Simulation summary

diamond cubic silicon, complex of substitutional zinc and cobalt in an interstitial position (Zn_Si–Co_i), charge -1, spin 1, about C3v symmetry, nucleus: Si with 4 Si at 2.36 to 2.39 Å and 1 Co at 2.78 Å, 2.78 Å from the atom with the most spin, mean of 3 alike | r²SCAN on HSE06 geometries (remark: the isotropic part lacks core polarization) | Fermi-contact hyperfine coupling a for silicon-29 -11.9 MHz | anisotropic HF interaction constant b for ²⁹Si (defined by A∥ = a + 2b) -0.80 MHz